Calculated properties

compound & symmetry & functional & result \\
\hline
CaCd$_{2}$P$_{2}$ & P$\bar{3}$m1, no. 164 & HSE06 with spin-orbit coupling where it matters & mean electron mass 0.15 electron masses \\
LiBr$_{3}$·H$_{2}$O & Cm, no. 8 & r2SCAN+rVV10 & net moment 0.00 μB per atom \\